Computed values

K3NaIn2Br6 (C2/m) was studied in r²SCAN+rVV10, where its 3p orbital population per K atom (occupied states) equals 6.0, its centroid of the occupied K 3p PDOS (E_VBM = 0) equals -12.98 eV, its 5s orbital population per In atom (occupied states) equals 1.9, its centroid of the occupied In 5s PDOS (E_VBM = 0) equals -2.23 eV, its 5p orbital population per In atom (occupied states) equals 0.9 and its 4p orbital population per Br atom (occupied states) equals 5.6.

Within r²SCAN+rVV10, RbNaTlSb (R3m) is found to have a 4p orbital population per Rb atom (occupied states) of 6.0, a centroid of the occupied Rb 4p PDOS (E_VBM = 0) of -12.04 eV, a 6s orbital population per Tl atom (occupied states) of 1.8, a centroid of the occupied Tl 6s PDOS (E_VBM = 0) of -5.86 eV, a 6p orbital population per Tl atom (occupied states) of 1.6 and a 5s orbital population per Sb atom (occupied states) of 1.7.

Eu₃Cu₈Sn₄ (P6₃mc, No. 186) was studied in r2SCAN, where its 5d orbital population per Eu atom (occupied states) equals 1.8, its centroid of the occupied Eu 5d PDOS (EF = 0) equals -2.81 eV, its 4f orbital population per Eu atom (occupied states) equals 6.8, its centroid of the occupied Eu 4f PDOS (EF = 0) equals -0.35 eV, its 3d orbital population per Cu atom (occupied states) equals 9.8 and its centroid of the occupied Cu 3d PDOS (EF = 0) equals -3.09 eV.

Within r2SCAN, Ti₄Cr₂Zn₃C₃ (C2/c, No. 15) is found to have a 3d orbital population per Ti atom (occupied states) of 2.9, a centroid of the occupied Ti 3d PDOS (EF = 0) of -2.32 eV, a 3d orbital population per Cr atom (occupied states) of 5.1, a centroid of the occupied Cr 3d PDOS (EF = 0) of -2.30 eV, a 3d orbital population per Zn atom (occupied states) of 9.9 and a centroid of the occupied Zn 3d PDOS (EF = 0) of -7.01 eV.